DFT results

| Crystal | Symmetry | Method | Remark | Excess enthalpy over a mechanical mixture of Pm TiV2NbO8 and Pm TiTa2NbO8 [meV per atom] |
|---|---|---|---|---|
| orthorhombic TiTaVNbO8 | No. 25 | optB88-vdW | doubtful: the cell and its end members may not have kept one structure | -16.07 |